Computed values

DFT-r2SCAN run on LaCuGa3 in I4mm finished: density = 7.17 g/cm³, energy above competing phases = -44 meV/atom, cohesive energy = 3.88 eV/atom, states at Fermi level = 0.31 per eV per atom
r2SCAN+rVV10 run on orthorhombic ScHfBr4F2 in Cmmm finished: density = 4.90 g/cm³, energy above competing phases = 31 meV/atom, cohesive energy = 4.81 eV/atom
PBE+D3 run on Li2Ca3 in R-3m finished: density = 1.40 g/cm³, states at Fermi level = 0.98 per eV per atom
r2SCAN+rVV10 run on rhombohedral CaSn3I8 in R-3m finished: density = 4.81 g/cm³, energy above competing phases = 1 meV/atom, cohesive energy = 2.87 eV/atom
DFT-PBE run on rhombohedral RbPF6 in R-3 finished: density = 2.86 g/cm³, energy above competing phases = -184 meV/atom, cohesive energy = 4.19 eV/atom
DFT-PBE run on cubic BiScF6 in Fm-3m finished: density = 3.79 g/cm³, cohesive energy = 4.88 eV/atom
DFT-PBE run on MnCoB in Fmmm finished: density = 7.81 g/cm³, energy above competing phases = 32 meV/atom, cohesive energy = 5.36 eV/atom, states at Fermi level = 0.82 per eV per atom
r2SCAN+rVV10 run on monoclinic TiS3 in P21/m finished: density = 3.22 g/cm³, energy above competing phases = -25 meV/atom, cohesive energy = 4.70 eV/atom; vs lab value: density = 3.25 g/cm³ (x-ray)
DFT-r2SCAN run on tetragonal CeFe2P2 in I4/mmm finished: density = 7.00 g/cm³, energy above competing phases = 29 meV/atom, cohesive energy = 4.89 eV/atom, states at Fermi level = 0.46 per eV per atom
DFT-r2SCAN run on monoclinic KAgBi2O4 in C2/m finished: density = 6.81 g/cm³, energy above competing phases = 89 meV/atom, cohesive energy = 3.55 eV/atom
DFT-r2SCAN run on rhombohedral TlWF6 in R-3m finished: density = 6.23 g/cm³, energy above competing phases = 1 meV/atom, cohesive energy = 4.56 eV/atom
DFT-PBEsol run on tetragonal Fe4Ni5Ge3 in I-4m2 finished: density = 9.01 g/cm³, states at Fermi level = 0.91 per eV per atom